According to r²SCAN+rVV10, a C atom (bonded to 2 F, and to N and Ti of the surface) of intact adsorbed CF2 on clean TiN(100) (coverage 0.86 per nm²) has a C-F bond distance of 1.45 angstrom, an adsorbate–surface C–N bond length of 1.38 angstrom, an adsorbate–surface C–Ti bond length of 2.12 angstrom and a vertical offset Δz from the highest non-H atom of the pre-adsorption surface of 1.3 angstrom.